## X2-scandium oxyorthosilicate
DD-r2SCANH results
smallest vertical gap relative to the band gap E_g, both from DD-r2SCANH: 0.00 eV